Crystal	Space group	System	Method	Remark	Result
substitutional nitrogen impurity (N_O) in an amorphous oxide of In and Zn in the atomic ratio 5:1	-	mean over sites	HSE06 (relaxed in HSE06)	a learned potential made the glass; not checked against measurements, and a related check on crystals missed	effective electron–electron correlation energy U -0.14 eV
Ru(CO) adsorbed on Al-terminated RuAl(100) precovered with 16.7 O per nm²	-	1.07 nm² cell	rev-vdW-DF2	the surface itself rearranges; the layer rearranges into a lower form than its reference; the layer has a lower arrangement that the search missed	minimum bond length from adsorbed-species ruthenium to surface aluminum 2.48 angstrom; shortest ruthenium-ruthenium bond from adsorbate to surface 3.01 angstrom; Ru–C bond length in the adsorbate 1.85 angstrom; C–O bond length in the adsorbate 1.16 angstrom
Aurivillius-phase SrBi2Ta2O9	Cmc21	interstitial Pd	DD-RSH-CAM	-	d_min(Pd–O), q = +4 1.97 angstrom; d_min(Pd–O), q = +2 1.98 angstrom; d_min(Pd–O), q = +1 2.17 angstrom; d_min(Pd–O), q = 0 2.18 angstrom
bond-breaking step Ir(CH2CHCH2)(CO)3* → Ir(CH2CHCH)(CO)3* + hydrogen adatom on iridium (211) with a preadsorbed CO density of 7.7 nm⁻²	-	1.82 nm² cell	optB88-vdW//rev-vdW-DF2	the same calculation in rev-vdW-DF2 missed its lab check on clean surfaces' barriers; an adsorbed state may be short-lived; it may split as it lands; only an estimate, as no saddle converged	activation energy from the adsorbed reactant 1.06 eV
ZnTe	F-43m	interstitial Au	DD-RSH-CAM	a lower state may be missing; a charge may not be stable; this method missed its lab check on levels	ZPL position for hole capture by a center of charge 0 1.98 eV; reorganization energy for hole capture by the q = 0 defect 0.27 eV; mean energy of the phonons coupled to hole capture by a centre of charge 0 18 meV; classical nonradiative hole-trapping barrier (defect charge 0 before capture) 2.67 eV; vertical emission energy for radiative hole capture by the 0 state 1.71 eV; free-to-bound emission linewidth at 300 K (hole capture in charge state 0) 0.29 eV
the reaction SiH4* → SiH3* + H* on Rh(111) precovered with 11.9 F per nm²	-	1.01 nm² cell	r2SCAN+rVV10//rev-vdW-DF2	not checked against measurements; it may split as it lands; an adsorbed state may be short-lived; the slab's lower magnetic state isn't used	reaction energy for separately adsorbed reactants and products 0.53 eV
Si4O5N2 in non-crystalline form	-	reaction Si-O + HCl → Si-Cl + H-O of one molecule with one Si-O bond, at one 1.64 Å bond picked as typical, with the attacked Si bonded to 3 O and 1 N, and the leaving O to 2 Si at an angle of 117° to the bond	r2SCAN+rVV10	barely checked against measurements; a learned potential made the glass; probably about 0.2 eV too low, to judge by coupled cluster on molecules	barrier height ΔE‡ relative to the infinitely separated molecule and glass 1.78 eV; barrier to reaction from the molecule's energetically most favourable state beside the bond 0.92 eV
hexagonal La2O3	-	F-Sr pair (F_O–Sr_La), charge +1, spin 1/2, on the O site with 6 La at a mean 2.73 Å, about C1 symmetry, nucleus: F with 5 La at 2.79 to 2.83 Å, 1 Sr at 2.82 Å and 6 O at 3.05 to 3.18 Å, part of the defect, 3.98 Å from the atom with the most spin	PBEsol on HSE06 geometries	a lower, rearranged state exists	∫(ρ↑ − ρ↓) dV over the atom's Voronoi cell 0.000 electrons
antipolar orthorhombic HfO2 (space group Pbca) in which yttrium substitutes for 3.12% of the cations and hydrogen for 1.56% of the anions	-	stress-free, one quasi-random Hf31YO63H cell	r2SCAN	not checked against measurements	energy relative to the polar orthorhombic Pca2_1 phase -13.6 meV per formula unit
methylated silica glass (SiCOH) with equal numbers of methyl groups and Si atoms (simulation cell Si22C22O33H66)	-	reaction Si-O + H2S → Si-SH + H-O of one molecule with one Si-O bond, at one 1.64 Å bond picked for a low transition state, with the attacked Si bonded to 3 O and 1 C, and the leaving O to 2 Si at an angle of 127° to the bond	r2SCAN on r2SCAN+rVV10 geometries	not checked against measurements; the glass is a bond-switching model	energy of the unreacted molecule adjacent to the bond vs. the isolated molecule and guest-free glass -0.18 eV
SiMe4 adsorbed on bare β-Si3N4(0001)	-	coverage 0.67 per nm², intact	ωB97M-V//r2SCAN+rVV10	not checked against measurements; the surface is metastable, as it has a lower form; at best metastable, as a reacted form is lower in r2SCAN+rVV10	binding energy to the surface (negative if bound) -1.20 eV
reaction AlH2(Cp)* → AlH(Cp)* + H* on Al/Cu-terminated η2-CuAl(001) (axes b < c < a)	-	-	r2SCAN+rVV10//rev-vdW-DF2	this method puts whole depositions too far uphill	reaction energy for separately adsorbed reactants and products 0.42 eV
C	Fd-3m	vacancy of C next to a vacancy of C, charge -1, spin 1/2, about Cs symmetry, nucleus: C with 4 C at 1.53 to 1.55 Å, 3.88 Å from the atom with the most spin, mean of 2 alike	HSE06	may be spin-contaminated	smallest-magnitude principal value of the ¹³C hyperfine tensor -25.0 MHz; A(¹³C) principal value (second largest in magnitude) -25.4 MHz; A(¹³C) principal value (largest in magnitude) -37.5 MHz; core-polarization contribution to the ¹³C isotropic hyperfine coupling constant 4.14 MHz
amorphous phase of In-Ga-Zn-O with 5:1:3 cation stoichiometry	-	Zn atom (bonded to 5 O; to 4 O without the defect; 2.77 Å from the defect) at interstitial H (charge -1; as a hydroxyl; nearest metals Ga at 2.3 Å, Zn at 2.4 Å, In at 2.7 Å, Zn at 2.8 Å and In at 2.9 Å)	r2SCAN	such values missed their lab check; a learned potential made the glass; it may ionize in a larger cell; metals trap two of the electrons, and in HSE06 such forms are almost never as stable as charge +1; includes a lasting rearrangement of the glass	⁶⁷Zn NQCC (C_Q) 27.7 MHz; quadrupole asymmetry parameter η 0.83
Ge	Fd-3m	Ge interstitial at the 90° Shockley partial dislocation, Burgers vector 1/6⟨112⟩, line along ⟨110⟩, glide plane (111), core structure: glide set, with the single-period reconstruction, one defect per 16.1 Å of line	HSE06 on r2SCAN geometries	not checked against measurements; an electronic state is unsure	most stable charge state at the dislocation core with the Fermi level at mid-gap 0.00 e; most stable charge state in the bulk with the Fermi level at mid-gap 0.00 e; (0/-2) transition level above the bulk valence band maximum for the defect at the dislocation core 0.54 eV; +2/0 charge-state transition energy in the bulk crystal, away from the dislocation, referenced to the bulk valence band edge 0.34 eV
pristine Cu(100)	-	surface Cu atom (bonded to 8 Cu, and to F of the adsorbate; 0.1 Å above the adsorbate-free surface's top heavy atom; one of 4 alike) beside reacted F2 (split into 2 × F (on Cu)), coverage 0.99 per nm²	PBEsol ΔSCF on r2SCAN+rVV10 geometries	its lab check passed, but had no case like this; other products may be lower	binding energy of the Cu 2p3/2 photoemission line (zero at the Fermi level, calibrated using one measured line) 932.17 eV; Cu 2p3/2 BE shift from the substrate signal -0.64 eV
pristine In0.5Ga0.5As(110)	-	etch step *GaF + HF(g) → *GaF-F + H (on 1 As) (HF splitting its H-F bond; once the site has reacted with 1 HF), 1.46 nm² cell	RPBE//r2SCAN+rVV10	not checked against measurements; the alloy is an ordered stand-in	E_ads = E(surface + reactant) − E(surface) − E(reactant) -0.59 eV; reaction energy ΔEr (product relative to isolated reactants) 0.22 eV
α-Al2O3(0001) fluorinated to 5.1 terminal F and 5.1 bridging F per nm²	-	etch step *AlF2 + *O + HF(g) + H2O(g) → *AlF2-F + *O-H + H2O(g) (HF splitting its H-F bond over AlF2 and O, with H2O as the proton's relay), 1.37 nm² cell	rev-vdW-DF2//r2SCAN+rVV10	not checked against measurements	reaction energy from separated reactants to separated products at the most favorable site found -0.64 eV
Al3 Zr1	I4/mmm	unsupported (110) film with a thickness of 0.42 nm, made, D023 structure, 3 atomic layers, both faces Al-terminated	RPBE on rescaled r2SCAN geometries	partly reconstructed from the ideal cut	density of states at the Fermi level 0.401 states/(eV atom)
4H-SiC	-	B-Cl pair (B_Si–Cl_C), 4H polytype, charge +1, spin 1/2, on the hexagonal site of C and the quasi-cubic site of Si, about C1 symmetry, nucleus: B with 3 C at 1.64 to 1.65 Å, part of the defect, 3.96 Å from the atom with the most spin	DD-PBE0 on HSE06 geometries	-	isotropic ¹¹B hyperfine coupling constant 3.08 MHz; ¹¹B anisotropic hyperfine constant b (A∥ = a + 2b) 1.77 MHz; e²qQ/h for ¹¹B 4.09 MHz; ∫(ρ↑ − ρ↓) dV over the atom's Voronoi cell 0.026 electrons
hexagonal GaN	-	Li-Li pair (Li_Ga–Li_i), in its lowest form at each charge	r2SCAN	not checked against measurements	relaxation volume at charge -1, Fermi level at the top of the valence band 3.8 Å3; relaxation volume of the defect with charge -1, electron chemical potential at the CBM -1.9 Å3; strain derivative of the defect formation energy, dE_f/dε, for biaxial tension in the (001) plane, q = -1, EF at the VBM -74 meV/%; dE_f/dε for uniaxial stress ∥ [100] (ε > 0 in tension, q = -1, EF = E_VBM, min. over orientations) -34 meV/%; formation energy change per unit tensile strain under [100] uniaxial stress, highest value over orientations, q = -1, EF at the valence band maximum -6 meV/%
diamond cubic Si	Fd-3m	Ge-Pt pair (Ge_Si–Pt_Si), net spin 0 μB at charge 0 and 1 μB at charge -1	DD-r2SCAN	the spin is unsure; the pair isn't bound at some charges; the carrier changes its orbital on the way; such barriers missed their lab check, and real ones can be far lower	Marcus activation energy for electron capture by the defect in charge state 0 0.03 eV
gas-phase silyl group transfer between SiF4 and SiHCl3 producing SiCl3SiF3 and HF	-	-	transition-state theory with Eckart tunneling on PW6B95-D3(BJ)//ωB97X-D3(BJ)	not checked against measurements	log10 of the bimolecular rate constant in cm³/(molecule·s) at 100 °C (high-pressure limit) -56.3; log10 of the bimolecular rate constant in cm³/(molecule·s) at 200 °C (high-pressure limit) -47.4; log10 of the bimolecular rate constant in cm³/(molecule·s) at 300 °C (high-pressure limit) -41.5; log10 of the bimolecular rate constant in cm³/(molecule·s) at 400 °C (high-pressure limit) -37.4
an O vacancy holding one H in amorphous In-Sn-Zn oxide (In:Sn:Zn = 4:1:1)	-	mean over sites	HISS	a learned potential made the glass; not checked against measurements; in r2SCAN it would probably ionise first at some sites	smallest activation energy for an elementary H jump between metal cations, charge state +1 1.60 eV; minimum barrier for a single hop converting M–H to hydroxyl, q = +1 1.18 eV
CH2CH* dissociation to CH2* + CH* on NiAl(100)-Al	-	-	r2SCAN+rVV10//rev-vdW-DF2	the same calculation in rev-vdW-DF2 missed its lab check; only an estimate, as no saddle converged	activation energy from the adsorbed reactant 1.47 eV
gas-phase insertion pathway from SiCl(CH3)3 + GeH2 to CH3Si(CH3)2GeH2Cl	-	-	r2SCAN-D4//ωB97X-D3(BJ)	-	molar reaction enthalpy ΔrH at T = 298 K -149.7 kJ mol⁻¹
CH2OH adsorbed on Mo(110) precovered with 3.6 PF3 per nm²	-	1.12 nm² cell	rev-vdW-DF2	-	adsorbate net charge from Bader charge analysis -0.41 e; change in surface work function after adsorption -0.10 eV; highest adsorbate normal-mode frequency (harmonic approximation) 3532 cm^-1
antiparallel bilayer of H-WTe2 on GaS in AbbA BaB stacking	-	sites lettered from the bottom, anions in capitals, strained to a common lattice	rev-vdW-DF2	not checked against measurements	electrostatic potential of the top vacuum region relative to the bottom one 19.5 mV; in-plane rigid-layer mode frequency 15.3 cm^-1; rigid-layer LBM frequency 27.5 cm^-1
monoclinic HfO2	P21/c	Zr on Hf's site next to interstitial H, charge 0, spin 1/2, about C1 symmetry, nucleus: Hf with 7 O at 2.06 to 2.25 Å, 3.23 Å from the atom with the most spin	r2SCAN on HSE06 geometries	this charge is never the stable one	∫(ρ↑ − ρ↓) dV over the atom's Voronoi cell 0.094 electrons
amorphous In-Ga oxide (In:Ga = 3:1)	-	Ga atom (bonded to 4 O; 3.29 Å from the defect) at an O vacancy with one H 2.6 Å away (charge -1; as H on metal; the missing O was bonded to 3 In; the metals nearest to the vacant site are In at 1.6 Å, In at 2.2 Å, In at 2.5 Å, In at 2.8 Å and Ga at 3.0 Å)	LAK on r2SCAN geometries	such values missed their lab check; a learned potential made the glass; it may ionize in a larger cell; metals trap two of the electrons, and in HSE06 such forms are almost never as stable as charge +1	NQCC C_Q for Ga-71 17.4 MHz
wurtzite AlN	P63mc	W on the Al site (W_Al), charge +2, spin 1/2, about Cs symmetry, nucleus: N with 1 W at 1.96 Å and 3 Al at 1.96 Å, 1.96 Å from the atom with the most spin	DD-PBE0 on HSE06 geometries	-	a_iso(¹⁴N) -2.48 MHz; ¹⁴N anisotropic hyperfine constant b (A∥ = a + 2b) 3.32 MHz; e²Qq/h (¹⁴N) -0.82 MHz; ∫(ρ↑ − ρ↓) dV over the atom's Voronoi cell 0.064 electrons
P-4m2 GaAlAs2 doped with 1.4×10²¹ cm⁻³ Cd (12.5% of the Ga sites)	-	ordered alloy, periodic array of neutral dopants, at the undoped r2SCAN lattice, no spin-orbit coupling	TASK on r2SCAN geometries	not checked against measurements	valence band maximum minus Fermi energy for the pristine crystal with an equal number of holes in the rigid-band picture 0.296 eV; electronic density of states at EF from the undoped band structure, held rigid with the same number of valence band holes 7.4e+21 per eV per cm³